Calculated properties

crystal	symmetry	system	method	remark	result
Si7C	P-43m, #215	(111)-plane biaxial strain: -0.8%	PBEsol	-	electronic density of states near the Fermi level (within about 0.2 eV) 0.066 states/eV per atom; strain energy Es 1.719 meV/atom; average in-plane stress (σxx + σyy)/2 (tensile > 0) -2.024 GPa
Y2InAs3	P-6m2, #187	keeping the Y2GaAs3 lattice	PBEsol	-	electronic density of states near the Fermi level (within about 0.2 eV) 0.208 states/eV per atom
LaIn2	Imma	-	optB88-vdW	-	electronic density of states near the Fermi level (within about 0.2 eV) 0.758 states/eV per atom
V2CP	P4/mmm, #123	-	PBE	-	electronic density of states near the Fermi level (within about 0.2 eV) 0.799 states/eV per atom; average band velocity magnitude at EF 3.987 10⁵ m/s
SnSi4C3Ge2	P3m1, #156	-	LDA	-	electronic density of states near the Fermi level (within about 0.2 eV) 0.219 states/eV per atom
Si2C3	Imma, #74	under an applied pressure of 3 GPa	PBEsol	doubtful: the k-mesh, or the interpolation on it, may be too coarse	electronic density of states near the Fermi level (within about 0.2 eV) 0.239 states/eV per atom
AgCuAl	P3m1, #156	-	PBE	-	electronic density of states near the Fermi level (within about 0.2 eV) 0.307 states/eV per atom; average band velocity magnitude at EF 9.152 10⁵ m/s
Li2AgNbO4	P-6m2, #187	-	PBEsol	-	electronic density of states near the Fermi level (within about 0.2 eV) 0.188 states/eV per atom
tetragonal Ba-122	I4/mmm, #139	(110)-plane biaxial strain: -0.75%	PBE	doubtful	electronic density of states near the Fermi level (within about 0.2 eV) 0.629 states/eV per atom; strain energy Es 1.197 meV/atom; average in-plane stress (σxx + σyy)/2 (tensile > 0) -1.212 GPa
IrCuAl2	P6_3mc, #186	under uniaxial strain of +2.4% in the [1-100] direction	PBE	-	electronic density of states near the Fermi level (within about 0.2 eV) 0.418 states/eV per atom
Sn3SiGe2	Imm2	+2% biaxial strain in the (001) plane	PBE	doubtful	electronic density of states near the Fermi level (within about 0.2 eV) 0.118 states/eV per atom
WMo7	P2/m	+1.2% biaxial strain in the (100) plane	LDA	-	electronic density of states near the Fermi level (within about 0.2 eV) 0.637 states/eV per atom; average in-plane stress (σxx + σyy)/2 (tensile > 0) 5.143 GPa
TiIr2PtSi4	Pm, #6	-	PBEsol+SOC	-	electronic density of states near the Fermi level (within about 0.2 eV) 0.485 states/eV per atom
Li3SeS2	P4/mmm, #123	-	LDA	-	electronic density of states near the Fermi level (within about 0.2 eV) 0.314 states/eV per atom
NiAs-type titanium monotelluride	-	-	LDA	-	electronic density of states near the Fermi level (within about 0.2 eV) 0.694 states/eV per atom
InBPAs	P3m1, #156	(10-10)-plane biaxial strain: -1.6%	RPBE	-	electronic density of states near the Fermi level (within about 0.2 eV) 0.049 states/eV per atom
AuZn	Fd-3m, #227	keeping the LiZn lattice	LDA (VWN)	-	electronic density of states near the Fermi level (within about 0.2 eV) 0.220 states/eV per atom; average band velocity magnitude at EF 14.82 10⁵ m/s
Ta2WS6	Cm	-	PBE	-	electronic density of states near the Fermi level (within about 0.2 eV) 0.527 states/eV per atom
ordered Mg0.5Zn0.5	Pm-3m, #221	under an applied pressure of 7.5 GPa	LDA	-	electronic density of states near the Fermi level (within about 0.2 eV) 0.296 states/eV per atom; average band velocity magnitude at EF 12.80 10⁵ m/s
δ-zirconium dihydride	Fm-3m, #225	-	r²SCAN	doubtful: the average over energy may be far from the value at the Fermi level itself, and can even change the other way	electronic density of states near the Fermi level (within about 0.2 eV) 0.444 states/eV per atom
AuSn2Sb2	Aea2, #41	(001)-plane biaxial strain: -2%	optB88-vdW	doubtful	electronic density of states near the Fermi level (within about 0.2 eV) 0.482 states/eV per atom
Sn4PbGe3	Pm	+2.25% shear strain between [010] and [001]	PBEsol	-	electronic density of states near the Fermi level (within about 0.2 eV) 0.112 states/eV per atom; strain energy Es 0.807 meV/atom; τ_shear 0.371 GPa
LiCo2GaO4	C2/m, #12	(001)-plane biaxial strain: +2%	r²SCAN	doubtful	electronic density of states near the Fermi level (within about 0.2 eV) 0.052 states/eV per atom
AuAgPb3	C2, #5	under uniaxial strain of -3% in the [001] direction	LDA	-	electronic density of states near the Fermi level (within about 0.2 eV) 0.423 states/eV per atom
SrFeCO2	P4/mmm, #123	under uniaxial strain of +0.75% in the [001] direction	r2SCAN+rVV10	-	electronic density of states near the Fermi level (within about 0.2 eV) 0.227 states/eV per atom; spin polarization near EF 14.95 %; maximum atom-resolved spin moment 2.924 μB
NiRuCuAl	F-43m, #216	-	PBEsol	-	electronic density of states near the Fermi level (within about 0.2 eV) 1.184 states/eV per atom; average band velocity magnitude at EF 1.919 10⁵ m/s; spin polarization near EF -57.59 %; maximum atom-resolved spin moment 0.537 μB
hcp scandium	P6_3/mmc, #194	-	TPSS	-	electronic density of states near the Fermi level (within about 0.2 eV) 2.009 states/eV per atom; average band velocity magnitude at EF 2.288 10⁵ m/s
Zr2HfTaGe4	Pmmm, #47	(010)-plane biaxial strain: +0.5%	PBE	-	electronic density of states near the Fermi level (within about 0.2 eV) 0.466 states/eV per atom; strain energy Es 0.813 meV/atom; average in-plane stress (σxx + σyy)/2 (tensile > 0) 1.529 GPa
Ag5CdGe2	Pmm2, #25	-	PBEsol	-	electronic density of states near the Fermi level (within about 0.2 eV) 0.274 states/eV per atom
Cu3Ni	I4/mmm, #139	under uniaxial strain of +2% in the [100] direction	WC	doubtful: the average over energy may be far from the value at the Fermi level itself, and can even change the other way	electronic density of states near the Fermi level (within about 0.2 eV) 0.457 states/eV per atom
Au2Cu2In3Sn	Pmm2, #25	(010)-plane biaxial strain: -2%	PBE	doubtful	electronic density of states near the Fermi level (within about 0.2 eV) 0.344 states/eV per atom; strain energy Es 0.983 meV/atom
WCS	C2/m, #12	under an applied pressure of 10 GPa	rev-vdW-DF2	-	electronic density of states near the Fermi level (within about 0.2 eV) 0.372 states/eV per atom